Computed values

As4 Sc5 Te1 (space group Immm); r2SCAN (remark: metallic, and in good metals electrons carry most of the heat); ratio of bulk to shear moduli (K/G): 1.47; longitudinal wave velocity: 5.71 km/s; transverse elastic wave velocity vt: 3.41 km/s; mean sound velocity vm: 3.77 km/s; Debye temperature (ΘD): 404 K; minimum lattice contribution to the thermal conductivity: 0.90 W/(m·K)
Pd9GaSn2 (space group I4mm); r2SCAN (remark: metallic, and in good metals electrons carry most of the heat); ratio of bulk to shear moduli (K/G): 3.48; longitudinal wave velocity: 4.56 km/s; transverse elastic wave velocity vt: 2.08 km/s; mean sound velocity vm: 2.34 km/s; Debye temperature (ΘD): 280 K; minimum lattice contribution to the thermal conductivity: 0.78 W/(m·K)
Ga3 Rb1 S5 (space group P21/c); r2SCAN+rVV10; ratio of bulk to shear moduli (K/G): 1.94; longitudinal wave velocity: 3.35 km/s; transverse elastic wave velocity vt: 1.85 km/s; mean sound velocity vm: 2.06 km/s; Debye temperature (ΘD): 211 K; minimum lattice contribution to the thermal conductivity: 0.46 W/(m·K)
Na2 O1 S2 Ti1 (space group P21/c); r2SCAN; ratio of bulk to shear moduli (K/G): 1.81; longitudinal wave velocity: 4.83 km/s; transverse elastic wave velocity vt: 2.73 km/s; mean sound velocity vm: 3.03 km/s; Debye temperature (ΘD): 330 K; minimum lattice contribution to the thermal conductivity: 0.76 W/(m·K)
Hg1 Mg2 Te3 (space group Cc); r2SCAN+rVV10; ratio of bulk to shear moduli (K/G): 3.05; longitudinal wave velocity: 3.32 km/s; transverse elastic wave velocity vt: 1.59 km/s; mean sound velocity vm: 1.79 km/s; Debye temperature (ΘD): 164 K; minimum lattice contribution to the thermal conductivity: 0.35 W/(m·K)
C1 Si9 Y15 (space group P63mc); r2SCAN (remark: metallic, and in good metals electrons carry most of the heat); ratio of bulk to shear moduli (K/G): 1.33; longitudinal wave velocity: 5.78 km/s; transverse elastic wave velocity vt: 3.54 km/s; mean sound velocity vm: 3.91 km/s; Debye temperature (ΘD): 404 K; minimum lattice contribution to the thermal conductivity: 0.86 W/(m·K)
Ni6 Ti7 (space group R-3m); r2SCAN (remark: metallic, and in good metals electrons carry most of the heat); ratio of bulk to shear moduli (K/G): 2.07; longitudinal wave velocity: 6.44 km/s; transverse elastic wave velocity vt: 3.49 km/s; mean sound velocity vm: 3.89 km/s; Debye temperature (ΘD): 487 K; minimum lattice contribution to the thermal conductivity: 1.3 W/(m·K)
Ag3 Sc4 Zn1 (space group P4/mmm); r2SCAN (remark: metallic, and in good metals electrons carry most of the heat); ratio of bulk to shear moduli (K/G): 2.23; longitudinal wave velocity: 4.81 km/s; transverse elastic wave velocity vt: 2.55 km/s; mean sound velocity vm: 2.85 km/s; Debye temperature (ΘD): 315 K; minimum lattice contribution to the thermal conductivity: 0.76 W/(m·K)